{"compound": "Si vacancy (V_Si) near the SiO₂/4H-SiC(11̄00) interface", "system": "at a depth of 1.9 Å in the 4H-SiC from interface 1, site bound to 4 C", "method": "HISS", "remark": "one site in one model; the same calculation in HSE06 missed its lab check", "effective correlation energy U (charge -2) [eV]": 0.59, "effective correlation energy U (charge -3) [eV]": 0.69}
{"compound": "W on Hf's site near the interface of monoclinic HfO2(001) on amorphous SiO2", "system": "1.1 Å from interface 2 on the m-HfO₂ side, 7-fold O-coordinated site", "method": "TASK", "remark": "one site in one model; includes a wider rearrangement of the stack; the same calculation in HSE06 missed its lab check", "effective correlation energy U (charge -1) [eV]": 1.13, "effective correlation energy U (charge -2) [eV]": -0.20}
{"compound": "interstitial H near the SiO₂/Si(110) interface", "system": "distance to interface 1 = 1.3 Å, in a-SiO₂, CN(Si) = 2 at q = +1, CN(Si) = 1 at q = -1", "method": "HSE06", "remark": "one site in one model; its rebonding leaves an atom further out short of a bond; its depth differs with its charge; this method missed its lab check", "effective correlation energy U (charge 0) [eV]": -0.38}
{"compound": "Al vacancy near the interface of SiO₂ on the polar faces of Al₀.₂₅Ga₀.₇₅N", "system": "distance into Al₀.₂₅Ga₀.₇₅N from interface 1 of 5.8 Å, interface 1 being the metal-polar (0001) face of Al₀.₂₅Ga₀.₇₅N against SiO₂, neighbours 4 N", "method": "HISS", "remark": "one site in one model; a broken-symmetry spin state; the same calculation in HSE06 missed its lab check", "effective correlation energy U (charge 0) [eV]": 0.46}
{"compound": "oxygen interstitial close to the amorphous HfO₂/amorphous InGaZnO₄ interface", "system": "6.1 Å into the amorphous InGaZnO4 from interface 1, bonded to 1 In + 1 O + 1 Zn at charge 0, bonded to 3 Ga + 1 In at charge -2", "method": "HSE06", "remark": "one site in one model; this method missed its lab check", "effective correlation energy U (charge -1) [eV]": -1.63}
{"compound": "V_Ga close to the coherent Al₀.₂₅Ga₀.₇₅N/GaN(0001) heterointerface, Al₀.₂₅Ga₀.₇₅N strained to GaN", "system": "d = 6.1 Å into Al₀.₂₅Ga₀.₇₅N from interface 2, (0001̄) N-face of GaN abutting Al₀.₂₅Ga₀.₇₅N, NN: 4 N", "method": "TASK", "remark": "one site in one model; the same calculation in HSE06 missed its lab check", "effective correlation energy U (charge -1) [eV]": 0.38, "effective correlation energy U (charge -2) [eV]": 0.42}
{"compound": "N_O near the SiO₂/GaN heterointerface on the polar faces", "system": "a-SiO₂/GaN(0001) Ga-face, interface 1, 0.7 Å into the a-SiO₂, site bonded to 2 Ga and 1 Si", "method": "TASK", "remark": "one site in one model; the same calculation in HSE06 missed its lab check", "effective correlation energy U (charge 0) [eV]": 1.48}
{"compound": "interstitial H near the GeO₂/Ge(001) interface", "system": "2.5 Å on the Ge side of interface 2, coordinated by 1 O at charge +1 and by 1 Ge at charge -1", "method": "TASK", "remark": "one site in one model; includes a wider rearrangement of the stack; not converged with the cell's size; its depth differs with its charge; the same calculation in HSE06 missed its lab check", "effective correlation energy U (charge 0) [eV]": 0.15}
{"compound": "interstitial H near the interface of Al2SiO5 on GaN(0001)", "system": "1.8 Å into the GaN from interface 1, the Ga face, (0001), of GaN against Al2SiO5, bonded to 1 N at charge +1, bonded to 1 Ga at charge -1", "method": "TASK", "remark": "one site in one model; the H stays a proton, with its electrons on the stack's own atoms; its depth differs with its charge; the same calculation in HSE06 missed its lab check", "effective correlation energy U (charge 0) [eV]": -1.32}
{"compound": "interstitial O in amorphous InGaZnO4 of low density (5.24 g/cm³)", "system": "at a site where it rests at charge 0 as a peroxide ion, with O bonded to Zn at 1.96 Å, Zn at 2.10 Å, In at 2.23 Å, and O bonded to Zn at 2.01 Å, In at 2.32 Å", "method": "HSE06", "remark": "a learned potential made the glass; not checked against measurements, and a related check on crystals missed; a single hole may be bound too weakly; one site in one model; a lower form exists", "effective correlation energy U [eV]": -0.88}
{"compound": "near-interface V_O, amorphous HfO₂ on 1L WSe₂", "system": "within a-HfO₂, 6.3 Å beyond interface 1, first shell of 3 Hf", "method": "HISS", "remark": "one site in one model; a nearby site is lower; a lower state of another sort isn't counted; includes a wider rearrangement of the stack; not converged with the cell's size; a lower structure may be missing; the same calculation in HSE06 missed its lab check", "effective correlation energy U (charge +1) [eV]": -0.22}
{"compound": "silicon vacancy near the interface of HfO₂/SiO₂ on the (110) surface of Si", "system": "SiO₂/Si(110) interface 1 at the upper face of the Si, 2.8 Å deep in Si, site with Si coordination number 4", "method": "r²SCAN", "remark": "one site in one model; the same calculation in HSE06 missed its lab check", "effective correlation energy U (charge -1) [eV]": -0.16}